Task: estimate the DFT-r2SCAN result for Co2ScTi (110) (space group Fm-3m, no. 225) (4.3 Å film) (remark: doubtful).
Answer: DOS within ~0.2 eV of E_F 0.871 states/eV per atom, spin polarisation in the vicinity of the Fermi level -35.61 % and largest local spin magnetic moment μ_spin 0.962 Bohr magnetons

Q: What does DFT-r2SCAN give for the (11-20) surface of Zr3MoAl2N2 (space group P3m1) (7.9 Å film)?
A: The DOS within ~0.2 eV of E_F is 0.522 states/eV per atom.